Computed values

gas-phase protolysis Pt(MeCp)(CH3)3 + HCOOH → Pt(HCOO)(CH3)3 + MeCpH, MeCpH: 1-methylcyclopentadiene by PW6B95-D3(BJ)//ωB97X-D3(BJ) (remark: the same calculation in ωB97M-V missed its lab check on activation energies) -> ΔH‡(298 K) relative to separated reactants on the singlet surface 74.7 kJ mol⁻¹
gas-phase reaction BH2(OEt) → BH + EtOH by ωB97M(2)//PBE0-D3(BJ) (remark: not checked against measurements; the saddle lies below the separated products) -> one-step enthalpy of the transition state relative to the reactants at 298 K 462.2 kJ mol⁻¹
gas-phase reaction MoF6 + SiH4 → MoHF5 + SiH3F by ωB97M(2)//PBE0-D3(BJ) (remark: not checked against measurements) -> H_TS − ΣH(separated reactants) at 298 K, one step 99.9 kJ mol⁻¹
gas-phase reaction La(iPr-amd)3 + H2O → La(OH)(iPr-amd)2 + HiPr-amd, iPr-amd: N,N'-diisopropylacetamidinato by ωB97M(2)//PBE0-D3(BJ) (remark: not checked against measurements; the saddle lies below the separated products; the reactants first form a complex; the barrier from the reactants' complex may be much higher) -> H_TS − ΣH(separated reactants) at 298 K, one step -61.7 kJ mol⁻¹
gas-phase reaction Si(NMe2)3(OMe) → SiH(NMe2)3 + HCHO by ωB97M(2)//PBE0-D3(BJ) (remark: not checked against measurements) -> one-step enthalpy of the transition state relative to the reactants at 298 K 313.1 kJ mol⁻¹
gas-phase reaction Hf(CH3)2Cp2 + cyclo[OSiH2OSiH2] → Hf(OSiH2OSiH2(cyclo[CHCHCHCHCH]))(CH3)2Cp, second reactant: a molecular model of a siloxane ring of two Si; surface modeled: silica by PW6B95-D3(BJ)//ωB97X-D3(BJ) (remark: not checked against measurements) -> ΔH‡(298 K) relative to separated reactants on the singlet surface 67.5 kJ mol⁻¹
gas-phase reaction IrHCl2 → IrCl + HCl by r2SCAN-D4//PBE0-D3(BJ) (remark: not checked against measurements; the saddle lies below the separated products) -> one-step enthalpy of the transition state relative to the reactants at 298 K 162.5 kJ mol⁻¹
gas-phase reaction Rh(MeCp)(C2H4)2 + H2 → RhH(C2H4)2 + MeCpH by ωB97M(2)//PBE0-D3(BJ) (remark: not checked against measurements; the saddle lies below the separated products; oxidative addition wasn't searched) -> H_TS − ΣH(separated reactants) at 298 K, one step 184.3 kJ mol⁻¹
gas-phase reaction BCl2(OMe) → BHCl2 + HCHO by r2SCAN-D4//PBE0-D3(BJ) (remark: not checked against measurements) -> one-step enthalpy of the transition state relative to the reactants at 298 K 271.5 kJ mol⁻¹
gas-phase reaction AsH2(NEt2) → AsH3 + EtN=CHMe by r2SCAN-D4//PBE0-D3(BJ) (remark: not checked against measurements) -> one-step enthalpy of the transition state relative to the reactants at 298 K 299.9 kJ mol⁻¹
vapor-phase conversion of WF₆ and Al(C₂H₅)₃ into W(C₂H₅)F₅ and Al(C₂H₅)₂F by exchange of ligands by PBE0-D3(BJ)//ωB97X-D3(BJ) (remark: not checked against measurements) -> ΔH‡(298 K) relative to separated reactants on the singlet surface 17.0 kJ mol⁻¹
gas-phase silylation reaction MoOCl₃ + SiH₄ → MoO(SiH₃)Cl₂ + HCl by ωB97M-V//ωB97X-D3(BJ) (remark: not checked against measurements) -> ΔH‡(298 K) relative to separated reactants on the doublet surface 107.2 kJ mol⁻¹